{"formula": "WNb2O6", "sg": "C222", "xc": "HSE06", "average DOS within approximately ±0.2 eV of the Fermi level [states/eV per atom]": 0.433}
{"formula": "In2Sn7", "sg": "P-31m", "xc": "PBEsol+D3(BJ)", "average DOS within approximately ±0.2 eV of the Fermi level [states/eV per atom]": 0.441}
{"formula": "Sc2MnCo3", "sg": "P-3m1", "case": "on the lattice of Sc2MnRh3", "xc": "GGA-PBEsol", "average DOS within approximately ±0.2 eV of the Fermi level [states/eV per atom]": 0.627, "near-EF spin polarization [%]": 2.02, "maximum spin magnetic moment on a single atom [Bohr magnetons]": 3.264}
{"formula": "ZrPd7", "sg": "Fm-3m", "case": "at 3 GPa", "xc": "LAK", "average DOS within approximately ±0.2 eV of the Fermi level [states/eV per atom]": 0.674}
{"formula": "V3Se2Te4", "sg": "P3m1", "case": "on the lattice of Mo3Se2Te4", "xc": "SCAN", "average DOS within approximately ±0.2 eV of the Fermi level [states/eV per atom]": 0.196, "near-EF spin polarization [%]": 2.36, "maximum spin magnetic moment on a single atom [Bohr magnetons]": 1.263}
{"formula": "Eu2AuGe", "sg": "Fm-3m", "case": "+2.25% shear strain between [001] and [110]", "xc": "SCAN", "average DOS within approximately ±0.2 eV of the Fermi level [states/eV per atom]": 2.386, "⟨vF⟩ [10⁵ m/s]": 1.032, "near-EF spin polarization [%]": 89.83, "maximum spin magnetic moment on a single atom [Bohr magnetons]": 6.546}
{"formula": "Hf3GeN", "sg": "Cmcm", "xc": "r²SCAN-L", "average DOS within approximately ±0.2 eV of the Fermi level [states/eV per atom]": 0.400}
{"formula": "TaW2Ti4Mo2", "sg": "C2/m", "xc": "HSE06", "average DOS within approximately ±0.2 eV of the Fermi level [states/eV per atom]": 0.813}